Task: estimate the LAK on r2SCAN geometries result for an In atom (neighbours O at 2.04, 2.09 and 2.30 Å; nearest metal Zn at 3.12 Å; 2.88 Å from the defect) with the most spin in its sphere at an O vacancy holding one H (charge 0; as H on metal; the missing O was bonded to 1 In, 1 Ga and 2 Zn; nearest metals Ga at 1.9 Å, Zn at 2.4 Å, Zn at 2.5 Å, In at 2.9 Å and Ga at 3.4 Å) in amorphous InGaZnO4 (cooled at 270 K/ps) (remark: not checked against measurements; a learned potential made the glass; the isotropic part lacks core polarization; this form is never the stable one in HSE06).
Answer: ¹¹⁵In isotropic hyperfine coupling constant 6626 MHz, ¹¹⁵In A-tensor principal value (smallest by absolute value) 6513 MHz, middle eigenvalue of the In-115 hyperfine matrix (ordered by magnitude) 6516 MHz and largest-magnitude eigenvalue of the In-115 hyperfine matrix 6849 MHz

Task: estimate the rev-vdW-DF2 result for the reaction Mo(C6H6)(CO)3* + O* → Mo(CO)3* + cyclo[CH(O)CHCHCHCHCH]* on Mo(110) (remark: this method puts whole depositions too far uphill).
Answer: ΔEr (each adsorbed species calculated separately) 1.15 eV

Q: What does r2SCAN-D4//ωB97X-D3(BJ) give for the CO⁺ + Ru(CO)2(PH3) + 2e⁻ fragmentation channel of gas-phase Ru(CO)3(PH3) under electron impact (remark: not checked against measurements)?
A: The 0 K thermochemical limit for the reaction is 15.90 eV.

Q: What does ωB97M(2)//PBE0-D3(BJ) give for the gas-phase reaction La(OiPr)3 + H2O → La(OH)(OiPr)2 + iPrOH (remark: not checked against measurements)?
A: The enthalpy change of the reaction at 298 K is 9.2 kJ mol⁻¹.

Q: What does r²SCAN give for interstitial H in amorphous In-Ga-Zn oxide (In:Ga:Zn = 3:2:1) (mean over sites) (remark: a learned potential made the glass; probably too shallow; leaves out levels buried in the valence band, so may be too shallow)?
A: The ε_occ(H) − E_CBM, q = -1 is -1.05 eV.

Q: What does harmonic transition-state theory on rev-vdW-DF2 give for the reaction SiN(CH3)2* + H* → HN(CH3)2* + Si* on Si-terminated TiSi(210) (axes b < c < a) (remark: this method missed its lab check on barriers; the saddle is only one stage's, and another may be higher; DFT didn't follow the whole path)?
A: The common logarithm of the rate constant of the forward reaction in s⁻¹ per site, at 200 °C and unit coverages is 0.9, the common logarithm of the rate constant of the forward reaction in s⁻¹ per site, at 300 °C and unit coverages is 3.1, the common logarithm of the rate constant of the forward reaction in s⁻¹ per site, at 400 °C and unit coverages is 4.6 and the log10 of the backward rate constant in site⁻¹ s⁻¹ at 300 °C and unit coverages is 3.5.

Task: estimate the RPBE//r2SCAN+rVV10 result for the ligand transfer F* + TiCl4 → Cl* + TiFCl3, which hands Cl to a top Al atom (originally bonded to 2 O and 2 F) on fluorinated α-Al2O3(0001), with 10.2 F per nm² (1.37 nm² cell) (remark: r2SCAN+rVV10 missed its lab check on barriers; a higher saddle may lie on the way; a lower path may exist; the starting site has a lower form).
Answer: activation energy Ea, referenced to the adsorbed state 0.06 eV, ETS relative to the separated reactants 0.31 eV, backward barrier from the adsorbed product state -0.02 eV and max_(i<j) (Ej − Ei) along the reaction path, including desorption 0.33 eV

Q: What does HSE06 on r2SCAN+rVV10 geometries give for an oxygen vacancy located in the (21-30) 180° domain wall of wurtzite-structure ZnO (IDB*-type boundary kinked every 2½ cells, advancing by displacement of its kinks, defect in the +2 charge state, 89 Å² of wall per defect) (remark: not checked against measurements)?
A: The activation energy for motion of an equal area of pristine domain wall is 0.486 eV.

Q: What does LAK give for La substituting for Hf in a Ti3AlC(001)/monoclinic HfO2(001)/Ti3AlC(001) stack (2.8 Å from the electrode's outer plane at interface 1, at a site bonded to 6 O, 7.5×10¹³ per cm²) (remark: one site in one model; not checked against measurements)?
A: The defect formation energy at the Fermi energy of the electrode relative to double-hcp lanthanum and hcp hafnium is -0.25 eV.

Task: estimate the PBEsol + Boltzmann transport with a constant mean free path result for Cs-I (relaxed using the r2SCAN functional) (remark: the same calculation in r2SCAN missed its lab check).
Answer: apparent charge-carrier density from the modulus of the mean Hall constant at 295 K 0.847 ×10²² cm⁻³ and Hall mobility per nm of mean free path at 295 K 2.35 cm²/Vs

Task: estimate the B2GP-PLYP-D3(BJ)//ωB97X-D3(BJ) result for the gas-phase dissociative ionization e⁻ + Ir(NO) → Ir + NO⁺ + 2 e⁻ (remark: not checked against measurements; includes a large, rough spin-orbit shift).
Answer: 0 K thermochemical limit for the reaction 12.74 eV

Q: What does PBE0-D3(BJ) give for gaseous CuCl(CO)?
A: The r(Cu-Cl) between the central atom and the ligand is 2.055 angstrom, the r(Cu-C) between the central atom and the ligand is 1.782 angstrom, the intrinsic atomic orbital partial charge on the central copper is 0.68 e and the Bader charge of the central Cu atom is 0.63 e.

Q: What does PBE0-D3(BJ)//ωB97X-D3(BJ) give for the gas-phase DI channel e⁻ + TiHF2 → 2e⁻ + TiHF⁺ + F (remark: not checked against measurements)?
A: The 0 K thermochemical limit for the reaction is 13.89 eV.

Q: What does PBE0-D3(BJ)/SMD//B3LYP-D4 with 12 explicit outer waters give for the half-reaction [NiF2(H2O)4]⁺(aq) + e⁻ → [NiF2(H2O)4](aq) (remark: the method's mean absolute error on like measurements is 0.19 V)?
A: The E° vs SHE is 2.60 V.

Q: What does HSE give for one N atom replacing one O atom in amorphous In-Ga-Zn oxide (In:Ga:Zn atomic ratio 1:2:1) (mean over 4 sites with 1 In + 2 Ga + 1 Zn around the defect's anion, Fermi level at the conduction band minimum, against ½N2 and ½O2) (remark: a learned potential made the glass; not checked against measurements, and a related check on crystals missed)?
A: The formation energy of the defect in the -1 charge state is 3.48 eV.

Task: estimate the harmonic transition-state theory on RPBE//rev-vdW-DF2 result for the reaction Rh(C2H4)2(acac)* → Rh(CH3C(O)CHC(CH2)O)(C2H4)2* + H* on Rh(111) precovered with 23.5 B per nm² (1.57 nm² cell, acac: acetylacetonate) (remark: the surface itself rearranges; the layer rearranges into a lower form than its reference; the layer has a lower arrangement that the search missed; the search may have missed a lower arrangement of the layer).
Answer: log10 of the backward rate constant in site⁻¹ s⁻¹ at 300 °C and unit coverages -8.2

Q: What does PBE0-D3(BJ)//ωB97X-D3(BJ) give for gaseous ZnCl2(PMe3) (name: dichloro(trimethylphosphine)zinc) (remark: not checked against measurements)?
A: The first vertical ionization energy is 9.10 eV, the adiabatic ionisation potential (AIP) for forming the cation as weakly bound fragments is 8.41 eV, the EA_ad is 0.39 eV and the vertical photodetachment energy of the anion is 1.59 eV.

Q: What does RPBE//PBE0-D3(BJ) give for the gas-phase reaction AlH2(iPr-amd) → AlH(iPr-amd) + H (iPr-amd: N,N'-diisopropylacetamidinate) (remark: not checked against measurements)?
A: The molar reaction enthalpy at 298 K is 334.3 kJ mol⁻¹.

Q: What does r²SCAN give for slip along [10-1] on the (010) plane of orthorhombic Hf1 Si2 in Cmcm, No. 63 (1.55 Å gap between the atomic planes sheared past each other, b as the long axis and c as the short axis)?
A: The Burgers vector magnitude of the slip is 5.160 angstrom.

Q: What does transition-state theory on rev-vdW-DF2//r2SCAN+rVV10 give for the reaction [S]* + Zr(NMe2)4 → NMe2* + [S]Zr(NMe2)3* (Zr(NMe2)4 = tetrakis(dimethylamido)zirconium) at a full inhibitor layer of butanethiol (bound by BuSH → C4H9* + S* + ½ H2; 2.7 per nm²) on bare W(110) (1.48 nm² cell, gas at 10 Pa) (remark: not checked against measurements; from a constrained structure, not a true saddle; with estimated vibrations)?
A: The log k (base 10, k in s⁻¹) for the surface reaction from the adsorbed state at 250 °C is 0.1.

Q: What does ωB97M-V//r2SCAN+rVV10 give for the reaction O-HfI3* + H2O → O-HfI2(OH)* + HI (co-reactant's ligand exchange; following O-H* + HfI4 → O-HfI3* + HI; the grafted Hf is bonded to one O and one OH of the surface) on low-cristobalite SiO2(101) with 4.9 single silanol groups per square nanometre (A = 1.63 nm² per surface cell) (remark: not checked against measurements)?
A: The adsorption energy prior to reaction, negative for binding is -1.12 eV, the reaction energy from separated reactants to separated products is 0.07 eV, the E_rxn with the gaseous product still adsorbed, relative to the separated reactants is -0.32 eV and the desorption energy of the gaseous product is 0.39 eV.

Task: estimate the scalar-relativistic r2SCAN result for the niobium–barium neutral-atom pair in isolation (interaction energy as a fraction of the bare internuclear repulsion, lowest state identified) (remark: not checked against measurements).
Answer: V(r)/[Z₁Z₂e²/(4πε₀r)] at a separation of 0.35 Å 0.0916, V(r)/[Z₁Z₂e²/(4πε₀r)] at a separation of 0.4 Å 0.0720, V(r)/[Z₁Z₂e²/(4πε₀r)] at a separation of 0.45 Å 0.0583, V(r)/[Z₁Z₂e²/(4πε₀r)] at a separation of 0.5 Å 0.0481, V(r)/[Z₁Z₂e²/(4πε₀r)] at a separation of 0.6 Å 0.0330 and V(r)/[Z₁Z₂e²/(4πε₀r)] at a separation of 0.7 Å 0.0224

Q: What does rev-vdW-DF2 give for loss of one H atom from adsorbed CH3NCH2 to the surface, forming CH3NCH* and H*, on Al-terminated RuAl(100) (remark: this method missed its lab check)?
A: The activation energy from the adsorbed reactant is 0.51 eV and the apparent activation energy relative to the gas-phase reactant is -1.13 eV.

Task: estimate the rev-vdW-DF2 result for orthorhombic Ni2 Si1(012) surface in Pnma, No. 62 (outer planes as cut: Ni/Ni/Ni/Ni at depths of 0.0/0.1/0.5/0.6 Å, axes: 5.0 × 3.7 × 7.0 Å) (remark: not checked against measurements).
Answer: surface energy γ (at mid-range chemical potentials) 2.53 J m-2, surface energy γ (Si-poor limit) 2.40 J m-2 and surface energy γ (Si-rich limit) 2.66 J m-2

Task: estimate the rev-vdW-DF2 result for the CCHCHC_ad → CHCHC_ad + Cad step on the Al-terminated γ-TiAl(110) slab (remark: not checked against measurements).
Answer: ΔEr (each adsorbed species calculated separately) 0.48 eV

Task: estimate the r²SCAN result for the B_{Si}-F_{O} complex in orthorhombic N2 O1 Si2 in Cmc21, No. 36 (net charge 0 e) (remark: such values missed their lab check; the frozen core may make Si's shifts 10 to 20% too large).
Answer: initial-state ΔBE(Si 2p) vs. defect-free crystal (single atom at r = 2.7 Å from defect center) 0.17 eV, initial-state ΔBE(Si 2p) vs. defect-free crystal (single atom at r = 2.9 Å from defect center) -0.01 eV, initial-state Si 2p core-level binding-energy shift relative to the perfect crystal, averaged over 2 atoms 3.1 Å from the defect center -0.04 eV, initial-state ΔBE(Si 2p) vs. defect-free crystal (single atom at r = 3.2 Å from defect center) -0.01 eV, initial-state ΔBE(Si 2p) vs. defect-free crystal (single atom at r = 3.3 Å from defect center) -0.12 eV and initial-state ΔBE(Si 2p) vs. defect-free crystal (single atom at r = 3.4 Å from defect center) -0.12 eV

Task: estimate the LAK on r2SCAN geometries result for a Ga atom (bonded to 4 O; 2.89 Å from the defect) at interstitial H (charge +1; as a hydroxyl; nearest metals Ga at 2.3 Å, Zn at 2.7 Å, In at 2.7 Å, Ga at 2.9 Å and In at 2.9 Å) in amorphous In-Ga-Zn-O (In:Ga:Zn = 1:3:2) (remark: such values missed their lab check; a learned potential made the glass).
Answer: C_Q(⁷¹Ga) 12.2 MHz

Task: estimate the r2SCAN on HSE06 geometries result for interstitial N in β-Si3N4 in P63/m (charge +2, spin 1/2, about Cs symmetry, nucleus: Si with 4 N at 1.67 to 1.94 Å, 2.68 Å from the atom with the most spin).
Answer: ∫(ρ↑ − ρ↓) dV over the atom's Voronoi cell 0.036 electrons

Q: What does rev-vdW-DF2//r2SCAN+rVV10 give for the removal of one surface atom as RuF(g) on initially clean Ru(0001) after adsorption of 7.9 F atoms per nm² (surface area of 0.76 nm² per cell) (remark: not checked against measurements; an upper bound)?
A: The energy cost of removal at the easiest site found, with any ligands abstracted from the surface is 7.22 eV.

Task: estimate the a collision-limit estimate on r2SCAN-D4//PBE0-D3(BJ) result for the gas-phase reaction YCp3(NCMe) → YCp3 + MeCN (NCMe: acetonitrile) (remark: not checked against measurements).
Answer: log10 of an upper bound on the high-pressure rate constant in s⁻¹ at 200 °C 10.0, log10 of an upper bound on the high-pressure rate constant in s⁻¹ at 300 °C 11.3 and log10 of an upper bound on the high-pressure rate constant in s⁻¹ at 400 °C 12.2

Q: What does PBE0-D3(BJ)/SMD//B3LYP-D4 with no outer waters give for coordination of the CN⁻ anion to [Fe(CN)(H2O)5]⁺ in water to yield neutral [Fe(CN)2(H2O)4] and release one H2O (ligand, in any protonation state: cyanide) (remark: the same calculation in ωB97M-V/SMD missed its lab check; the method's mean absolute error on like measurements is 8.8 log units)?
A: The log10 of the stability constant at 25 °C is 8.5.

Task: estimate the ωB97M-V/SMD//B3LYP-D4 result for the aqueous cleavage of the Si-H bond of Si(BH3⁻)(SiH3)(OH)-H (a cluster model of silicon with boron) by water (+3 explicit H2O, pure H2O, direct, no adduct) (remark: this method missed its lab check; the change with temperature is unreliable).
Answer: activation free energy at 80 °C (largest rise from the reactants or any earlier minimum) 157.7 kJ mol⁻¹, base-10 logarithm of the per-bond Eyring rate (s⁻¹) in neat water at 80 °C -10.5, activation free energy at 160 °C (largest rise from the reactants or any earlier minimum) 172.1 kJ mol⁻¹ and base-10 logarithm of the per-bond Eyring rate (s⁻¹) in neat water at 160 °C -7.8